First-principles data

formula; case; method; remark; result
OH-terminated amorphous SiO₂ (4.1 OH nm⁻²); "reaction (O)2GaMe* + H2O → (O)2Ga(OH)* + CH4 (co-reactant's ligand exchange; following O-H* + GaMe3 → O-GaMe2* + CH4 and then O-H* + O-GaMe2* → (O)2GaMe* + CH4; the grafted Ga is bonded to two O of the surface), cell area 1.45 nm²"; r2SCAN+rVV10; "not checked against measurements; one patch of a glass that a learned potential made"; "adsorption energy before reaction (negative if bound) -1.09 eV; reaction energy (from the separated reactants to the separated products) -0.65 eV; reaction energy (from the separated reactants to the adsorbed products, before desorption) -0.80 eV; desorption energy of the gaseous product 0.14 eV"
bare Si(001)-2×1; reaction H2O(g) → OH* + H* (dissociative adsorption) at facing atoms of two dimer rows (bare Si and bare Si), cell area 2.36 nm²; HSE06-D3(BJ)//r2SCAN+rVV10; not checked against measurements; adsorption energy before reaction (negative if bound) -0.89 eV
β-Si3N4(0001) with 6.0 NH2 and 6.0 NH per nm²; etch step (*N)2(*NH)Si(OCH3) + HF(g) → (*N)2SiF(OCH3)···*NH2 (HF adding across the Si-N back bond (to *NH)), 1.50 nm² cell; r2SCAN+rVV10; not checked against measurements; adsorption energy before reaction (negative if bound) -0.86 eV
F-terminated Ge(100)-(2×1) (one F per dimer atom); "etch step (*Ge)2GeF2 + Br2(g) → (*Ge)GeBrF2 + *GeBr (Br2 breaking the Ge-Ge back bond; once the site has reacted with 1 F2), cell area 1.28 nm²"; HSE06-D3(BJ)//r2SCAN+rVV10; not checked against measurements; "adsorption energy before reaction (negative if bound) -0.29 eV; reaction energy (from the separated reactants to the product) -1.22 eV; reaction energy (from the separated reactants to the product, at the best site found) -1.66 eV"